Benchmark for collapsed tetragonal CaFe2As2 (I4/mmm)

Debye temperature: calculated: PET-OMAD-S (machine-learned potential) 411.5 K; DFT (PBEsol) 427.9 K | experiment: 267 K (single crystal, calorimetric, relaxation calorimetry)